B2AsSb (R3m), (11-20) surface, 8.9 Å film by HSE06 hybrid DFT -> EA 4.30 eV
(001)-oriented yttrium niobate surface (P2/c), slab thickness = 10.5 Å by DFT (PBEsol) -> EA 3.73 eV
(100)-oriented lanthanum copper oxyselenide surface (P4/nmm), slab thickness = 6.1 Å by DFT (PBE) -> EA 2.31 eV
(001)-oriented cesium iodide surface (Fm-3m), slab thickness = 11.4 Å by HSE06 hybrid DFT -> EA 1.25 eV [experimental value: CsI (Pm-3m): electron affinity = 0.1 eV]
(100)-oriented tetragonal germanium oxide surface, slab thickness = 11.1 Å by r2SCAN meta-GGA -> EA 6.13 eV
Ga6TeSe5 (Cm), atomically thin sheet, number of layers: 2 by HSE06@PBE (remark: doubtful) -> EA 3.45 eV
LiBiCl4 (C2/m), atomically thin sheet, number of layers: 2 by PBEsol+D3(BJ) -> EA 4.68 eV
antimony, film with its surfaces parallel to the (11-20) planes, ~11 Å thick, outermost Sb replaced by As by DFT (PBE) (remark: doubtful: the k-points may have missed a band edge, or a crossing of bands) -> EA 4.66 eV